Relaxed structures from a DFT study of the ligand transfer F* + Hhfac → hfac* + HF, which hands hfac to a top Al atom (originally bonded to 2 O and 2 F) on fluorinated α-Al2O3(0001), with 10.2 F per nm²

They can include metastable forms and reference structures, such as a clean host or a free molecule. Learned potentials proposed many of the starting structures, and made any amorphous part.

A slab (Al56C5F34H2O72), relaxed in r2SCAN+rVV10 with the first 42 atoms held:
169
Lattice="12.5758 0 0 -6.2879 10.891 0 0 0 27.5" pbc="T T F"
F 8.126 1.446 6.001
F 3.639 3.002 6.001
F -0.848 4.56 6
F 7.23 6.113 6.001
F 2.74 7.672 6
F -1.755 9.225 6
F 6.331 10.783 6
Al 0.031 0.167 7.603
Al 8.114 1.724 7.604
Al 3.624 3.28 7.603
Al -0.867 4.836 7.604
Al 7.217 6.391 7.604
Al 2.726 7.947 7.604
Al -1.766 9.503 7.603
F 8.436 0.029 8.319
F 3.944 1.584 8.319
F -0.547 3.14 8.318
F 7.538 4.697 8.318
F 3.046 6.253 8.318
F -1.445 7.808 8.318
F 6.639 9.364 8.318
O 11.106 0.622 8.385
O 1.325 1.072 8.357
O 6.614 2.178 8.385
O 9.409 2.628 8.357
O 2.123 3.734 8.385
O 4.918 4.184 8.357
O -2.368 5.29 8.385
O 0.427 5.74 8.357
O 5.716 6.846 8.385
O -4.065 7.295 8.357
O 1.225 8.402 8.385
O 4.02 8.852 8.357
O -3.267 9.957 8.384
O -0.472 10.407 8.357
Al 5.508 1.033 9.221
Al 1.017 2.589 9.221
Al 9.102 4.145 9.221
Al 4.61 5.701 9.221
Al 0.118 7.257 9.221
Al -4.372 8.813 9.221
Al 3.712 10.369 9.221
Al 2.663 0.47 9.544
Al 10.746 2.024 9.542
Al 6.254 3.579 9.545
Al 1.766 5.137 9.54
Al -2.727 6.695 9.541
Al 5.36 8.252 9.541
Al 0.864 9.806 9.545
O 4.29 0.109 10.467
O 6.814 0.523 10.489
O 9.609 0.901 10.473
O -0.208 1.671 10.462
O 2.321 2.087 10.479
O 5.122 2.455 10.47
O 7.882 3.218 10.472
O 10.403 3.636 10.49
O 0.627 4.015 10.467
O 3.392 4.779 10.464
O 5.918 5.196 10.485
O 8.714 5.565 10.468
O -1.101 6.332 10.469
O 1.424 6.749 10.487
O 4.224 7.125 10.465
O 6.984 7.889 10.464
O -3.065 8.302 10.486
O -0.272 8.677 10.47
O 2.494 9.445 10.47
O 5.017 9.865 10.487
O -4.761 10.235 10.467
Al 0.017 0.017 11.3
Al 8.094 1.561 11.302
Al 3.607 3.118 11.298
Al -0.885 4.676 11.29
Al 7.205 6.235 11.283
Al 2.714 7.79 11.289
Al -1.785 9.347 11.302
Al 5.363 1.027 11.837
Al 0.89 2.59 11.815
Al 8.961 4.137 11.82
Al 4.482 5.697 11.812
Al -0.011 7.255 11.816
Al -4.506 8.816 11.826
Al 3.587 10.364 11.822
O 11.155 0.509 12.637
O 1.095 0.95 12.626
O 3.843 1.693 12.639
O 6.668 2.057 12.64
O 2.173 3.63 12.629
O 4.697 4.052 12.637
O -2.32 5.175 12.634
O 2.975 6.364 12.643
O 5.761 6.745 12.631
O 8.288 7.152 12.643
O 1.279 8.29 12.625
O 6.555 9.473 12.64
O -3.208 9.841 12.625
O 8.359 0.134 12.662
O 9.188 2.488 12.668
O -0.627 3.253 12.654
O 7.446 4.792 12.657
O 0.206 5.598 12.651
O -1.522 7.915 12.657
O 3.805 8.709 12.655
O -0.689 10.26 12.655
Al 2.703 0.561 13.614
Al 10.823 2.112 13.571
Al 6.288 3.656 13.606
Al 1.848 5.231 13.566
Al -2.655 6.797 13.563
Al 5.444 8.362 13.593
Al 0.93 9.892 13.574
Al 12.497 0.002 13.902
Al 7.956 1.544 13.902
Al 3.499 3.104 13.892
Al -0.995 4.673 13.881
Al 7.055 6.233 13.859
Al 2.594 7.781 13.876
Al -1.94 9.349 13.905
O 4.09 0.003 14.746
O 2.375 2 14.75
F 5.063 2.598 14.721
F 8.658 5.675 14.72
O 1.488 6.636 14.719
O 5.076 9.759 14.748
F -4.8 10.431 14.68
O 6.882 0.389 14.773
F 9.537 1.013 14.813
O -0.428 1.526 14.765
O 7.673 3.063 14.793
O 10.476 3.531 14.759
F 0.552 4.124 14.814
O 3.181 4.635 14.755
O 5.984 5.093 14.753
O -1.317 6.176 14.775
F 4.155 7.236 14.806
O 6.783 7.733 14.785
O -3.007 8.176 14.768
F -0.336 8.772 14.784
O 2.278 9.284 14.764
Al 8.96 4.015 15.42
Al 0.87 2.424 15.511
Al 4.467 5.543 15.5
Al -0.009 7.095 15.485
Al 3.566 10.207 15.499
Al 5.414 0.657 15.698
Al -4.461 8.39 15.743
O 5.773 1.875 16.992
F 8.877 4.653 16.988
H 8.534 5.998 17.025
F 8.253 6.956 16.984
F -4.553 9.47 16.985
O -1.103 10.21 16.983
F 0.845 2.7 17.123
F 4.443 5.823 17.111
F 0.052 7.325 17.103
F 3.47 10.493 17.109
C -1.141 10.32 18.238
C 5.844 1.713 18.258
F -2.219 8.203 18.273
F 6.075 4.059 18.448
F 7.784 2.813 18.923
C 5.497 0.575 18.954
C 6.444 2.909 19
C -1.597 9.088 19.039
F -0.544 8.509 19.622
H 5.506 0.566 20.032
F -2.441 9.478 20.006
F 6.101 2.916 20.289

A slab (Al56C5F34H2O72), relaxed in r2SCAN+rVV10 with the first 42 atoms held:
169
Lattice="12.5758 0 0 -6.2879 10.891 0 0 0 27.5" pbc="T T F"
F 8.126 1.446 6.001
F 3.639 3.002 6.001
F -0.848 4.56 6
F 7.23 6.113 6.001
F 2.74 7.672 6
F -1.755 9.225 6
F 6.331 10.783 6
Al 0.031 0.167 7.603
Al 8.114 1.724 7.604
Al 3.624 3.28 7.603
Al -0.867 4.836 7.604
Al 7.217 6.391 7.604
Al 2.726 7.947 7.604
Al -1.766 9.503 7.603
F 8.436 0.029 8.319
F 3.944 1.584 8.319
F -0.547 3.14 8.318
F 7.538 4.697 8.318
F 3.046 6.253 8.318
F -1.445 7.808 8.318
F 6.639 9.364 8.318
O 11.106 0.622 8.385
O 1.325 1.072 8.357
O 6.614 2.178 8.385
O 9.409 2.628 8.357
O 2.123 3.734 8.385
O 4.918 4.184 8.357
O -2.368 5.29 8.385
O 0.427 5.74 8.357
O 5.716 6.846 8.385
O -4.065 7.295 8.357
O 1.225 8.402 8.385
O 4.02 8.852 8.357
O -3.267 9.957 8.384
O -0.472 10.407 8.357
Al 5.508 1.033 9.221
Al 1.017 2.589 9.221
Al 9.102 4.145 9.221
Al 4.61 5.701 9.221
Al 0.118 7.257 9.221
Al -4.372 8.813 9.221
Al 3.712 10.369 9.221
Al 2.665 0.471 9.54
Al 10.746 2.028 9.543
Al 6.257 3.584 9.543
Al 1.763 5.136 9.543
Al -2.729 6.691 9.546
Al 5.361 8.249 9.539
Al 0.864 9.805 9.543
O 4.292 0.107 10.466
O 6.815 0.524 10.489
O 9.609 0.898 10.471
O -0.204 1.666 10.469
O 2.321 2.085 10.484
O 5.122 2.455 10.464
O 7.882 3.222 10.466
O 10.408 3.634 10.489
O 0.624 4.011 10.471
O 3.39 4.781 10.461
O 5.917 5.199 10.484
O 8.713 5.566 10.472
O -1.101 6.333 10.471
O 1.422 6.748 10.487
O 4.224 7.128 10.467
O 6.982 7.893 10.464
O -3.066 8.308 10.482
O -0.269 8.678 10.471
O 2.493 9.443 10.47
O 5.015 9.862 10.489
O -4.761 10.238 10.466
Al 0.016 0.011 11.287
Al 8.097 1.572 11.292
Al 3.612 3.126 11.293
Al -0.891 4.678 11.307
Al 7.203 6.235 11.306
Al 2.71 7.783 11.286
Al -1.783 9.341 11.293
Al 5.374 1.032 11.822
Al 0.889 2.591 11.818
Al 8.96 4.146 11.836
Al 4.493 5.696 11.815
Al -0.023 7.248 11.828
Al -4.502 8.809 11.814
Al 3.577 10.365 11.814
O 11.153 0.508 12.632
O 1.103 0.934 12.648
O 3.857 1.698 12.623
O 6.668 2.062 12.63
O 9.184 2.483 12.65
O 2.174 3.624 12.631
O 4.697 4.053 12.634
O -2.309 5.17 12.635
O 2.977 6.363 12.639
O 5.772 6.736 12.636
O 8.287 7.169 12.63
O 1.278 8.291 12.63
O -3.218 9.854 12.623
O 8.35 0.126 12.663
O -0.622 3.247 12.666
O 7.444 4.794 12.653
O 0.207 5.593 12.656
O -1.536 7.91 12.661
O 3.803 8.716 12.662
O 6.56 9.477 12.652
O -0.69 10.265 12.655
Al 2.743 0.582 13.565
Al 10.812 2.128 13.566
Al 6.31 3.671 13.627
Al 1.842 5.229 13.561
Al -2.69 6.772 13.624
Al 5.442 8.333 13.573
Al 0.923 9.891 13.577
Al 12.477 0.007 13.875
Al 7.934 1.562 13.88
Al 3.512 3.114 13.887
Al -1.032 4.67 13.914
Al 7.107 6.216 13.907
Al 2.594 7.773 13.872
Al -1.919 9.341 13.878
F 9.55 0.998 14.729
O 2.381 1.981 14.731
F 5.076 2.599 14.688
F 8.678 5.76 14.689
O 1.498 6.631 14.714
O -2.213 10.879 14.741
O 6.883 0.396 14.791
O -0.425 1.506 14.77
O 7.684 3.057 14.8
O 10.465 3.506 14.775
F 0.549 4.116 14.83
O 3.177 4.63 14.76
O 5.974 5.099 14.754
O -1.298 6.192 14.785
F 4.158 7.243 14.793
O 6.772 7.751 14.769
O -3.007 8.223 14.755
F -0.32 8.775 14.769
O 2.278 9.275 14.788
O 5.088 9.751 14.759
F -4.831 10.357 14.788
Al 3.569 10.227 15.419
Al 0.876 2.426 15.492
Al 4.466 5.545 15.502
Al 0.01 7.094 15.495
Al -4.515 8.664 15.509
Al 5.394 0.638 15.701
Al 9.007 3.729 15.743
H 9.477 1.334 17.029
O 5.384 1.882 17.009
F 9.217 2.293 17.008
F 8.854 4.778 17.001
O -1.022 10.155 16.961
F 3.468 10.846 16.993
F 0.866 2.607 17.119
F 4.413 5.878 17.102
F 0.192 7.346 17.1
F -4.543 9.073 17.097
F -2.169 8.01 18.072
C -1.383 10.249 18.168
C 5.106 1.74 18.251
F 6.03 3.868 18.64
F 3.87 3.654 18.749
C 4.824 0.551 18.888
C -1.718 8.936 18.901
C 5.04 3.065 19.016
F -0.618 8.49 19.518
F -2.65 9.164 19.836
H 4.545 0.544 19.929
F 5.122 2.87 20.337

A slab (Al56C5F33HO72), relaxed in r2SCAN+rVV10 with the first 42 atoms held:
167
Lattice="12.5758 0 0 -6.2879 10.891 0 0 0 27.5" pbc="T T F"
F 8.126 1.446 6.001
F 3.639 3.002 6.001
F -0.848 4.56 6
F 7.23 6.113 6.001
F 2.74 7.672 6
F -1.755 9.225 6
F 6.331 10.783 6
Al 0.031 0.167 7.603
Al 8.114 1.724 7.604
Al 3.624 3.28 7.603
Al -0.867 4.836 7.604
Al 7.217 6.391 7.604
Al 2.726 7.947 7.604
Al -1.766 9.503 7.603
F 8.436 0.029 8.319
F 3.944 1.584 8.319
F -0.547 3.14 8.318
F 7.538 4.697 8.318
F 3.046 6.253 8.318
F -1.445 7.808 8.318
F 6.639 9.364 8.318
O 11.106 0.622 8.385
O 1.325 1.072 8.357
O 6.614 2.178 8.385
O 9.409 2.628 8.357
O 2.123 3.734 8.385
O 4.918 4.184 8.357
O -2.368 5.29 8.385
O 0.427 5.74 8.357
O 5.716 6.846 8.385
O -4.065 7.295 8.357
O 1.225 8.402 8.385
O 4.02 8.852 8.357
O -3.267 9.957 8.384
O -0.472 10.407 8.357
Al 5.508 1.033 9.221
Al 1.017 2.589 9.221
Al 9.102 4.145 9.221
Al 4.61 5.701 9.221
Al 0.118 7.257 9.221
Al -4.372 8.813 9.221
Al 3.712 10.369 9.221
Al 2.663 0.471 9.542
Al 10.745 2.025 9.544
Al 6.256 3.581 9.544
Al 1.765 5.137 9.54
Al -2.729 6.692 9.544
Al 5.359 8.25 9.541
Al 0.866 9.806 9.542
O 4.29 0.107 10.466
O 6.814 0.523 10.488
O 9.609 0.899 10.471
O -0.204 1.666 10.469
O 2.319 2.083 10.483
O 5.121 2.455 10.464
O 7.881 3.223 10.47
O 10.405 3.637 10.489
O 0.626 4.012 10.466
O 3.389 4.781 10.461
O 5.917 5.197 10.486
O 8.711 5.567 10.472
O -1.102 6.333 10.468
O 1.423 6.749 10.486
O 4.223 7.125 10.465
O 6.985 7.889 10.471
O -3.068 8.305 10.49
O -0.271 8.678 10.466
O 2.494 9.445 10.468
O 5.018 9.862 10.488
O -4.762 10.235 10.468
Al 0.016 0.011 11.295
Al 8.095 1.567 11.303
Al 3.61 3.124 11.292
Al -0.886 4.675 11.293
Al 7.2 6.231 11.302
Al 2.712 7.789 11.288
Al -1.779 9.346 11.293
Al 5.375 1.032 11.826
Al 0.887 2.587 11.818
Al 8.958 4.14 11.83
Al 4.483 5.698 11.814
Al -0.014 7.253 11.817
Al -4.504 8.809 11.821
Al 3.578 10.367 11.82
O 11.153 0.513 12.632
O 3.854 1.698 12.623
O 6.668 2.059 12.629
O 2.169 3.626 12.626
O 4.692 4.054 12.63
O -2.325 5.183 12.635
O 0.202 5.596 12.648
O 2.972 6.364 12.64
O 5.766 6.741 12.633
O -1.525 7.92 12.65
O 1.276 8.292 12.621
O 3.802 8.711 12.649
O -3.219 9.853 12.632
O 8.356 0.135 12.661
O 1.101 0.931 12.651
O 9.187 2.483 12.653
O -0.626 3.251 12.653
O 7.448 4.8 12.669
O 8.29 7.152 12.657
O 6.561 9.475 12.657
O -0.692 10.264 12.652
Al 2.741 0.584 13.573
Al 10.808 2.127 13.576
Al 6.289 3.659 13.619
Al 1.839 5.232 13.561
Al -2.658 6.798 13.578
Al 5.426 8.349 13.582
Al 0.934 9.896 13.576
Al 12.461 0.01 13.889
Al 7.949 1.555 13.902
Al 3.499 3.113 13.887
Al -1.014 4.675 13.888
Al 7.067 6.222 13.895
Al 2.586 7.78 13.876
Al -1.914 9.354 13.887
O 2.372 1.981 14.73
F 5.056 2.606 14.695
O 10.458 3.534 14.736
O 1.481 6.635 14.712
O -3.013 8.206 14.737
O 5.065 9.759 14.745
O 6.873 0.393 14.769
F 9.533 1.011 14.808
O -0.425 1.523 14.765
O 7.668 3.074 14.769
F 0.544 4.124 14.817
O 3.165 4.632 14.753
O 5.959 5.1 14.756
F 8.636 5.68 14.827
O -1.319 6.19 14.768
F 4.149 7.239 14.797
O 6.769 7.747 14.769
F -0.337 8.776 14.782
O 2.273 9.285 14.759
F -4.838 10.354 14.806
O -2.209 10.886 14.754
Al 0.872 2.434 15.5
Al 8.956 3.982 15.509
Al 4.446 5.541 15.511
Al -0.01 7.093 15.494
Al -4.515 8.665 15.504
Al 3.553 10.209 15.504
Al 5.413 0.643 15.717
O 5.685 1.925 16.965
O -1.043 10.227 17.015
F 0.902 2.658 17.118
F 8.956 4.193 17.129
F 4.356 5.836 17.113
F 0.088 7.327 17.105
F -4.51 8.978 17.108
F 3.457 10.482 17.112
C 5.776 1.804 18.233
F 6.239 4.124 18.181
C -1.041 10.362 18.275
F -2.078 8.233 18.409
C 5.544 0.65 18.953
C 6.181 3.079 18.99
C -1.39 9.117 19.111
F 7.382 2.89 19.551
F -0.267 8.558 19.57
H 5.57 0.668 20.032
F 5.3 3.329 19.967
F -2.128 9.488 20.17
